Computed values

PbZnTe2 in R3m (+2% biaxial strain in the (0001) plane, other dimensions held) was studied in r2SCAN+D3(BJ), where its CBM effective mass equals 0.17 mₑ. C6H6N4O2 in #2 was studied in rVV10 (remark: doubtful), where its CBM effective mass equals 2.76 mₑ. Within PET-MAD-S 1.6 (machine-learned potential), Cu3Ga in Fm-3m is found to have a volume of 12.1 Å3/atom. NiAu6 in R-3m was studied in EAM (force field), where its C11 equals 194.5 GPa, its C12 equals 134.0 GPa, its C13 equals 114.3 GPa, its C33 equals 215.6 GPa and its C44 equals 9.76 GPa. ordered Mg0.25Cd0.25Zn0.5O in #160 was studied in GGA-PBEsol, where its theoretical band gap equals 0.42 eV. ordered Hf0.5Zr0.5ZnGa2 in #139 was studied in r²SCAN, where its unit-cell parameter a equals 5.730 Å, its length of lattice vector c equals 7.953 Å, its mass per unit volume equals 8.641 g cm⁻³, its average distance from each atom to its closest neighbor equals 2.838 Å, its shortest Hf–X distance (X in the first shell) equals 2.838 Å and its first-shell Hf bond distance (max.) equals 2.865 Å. CoPt2Cu2 in P-3m1 was studied in EAM (force field), where its volume equals 12.6 Å3/atom. In6GaP2Sb5 in #160 (using the In6GaAs2Sb5 cell parameters) was studied in LDA, where its theoretical band gap equals 0.00 eV.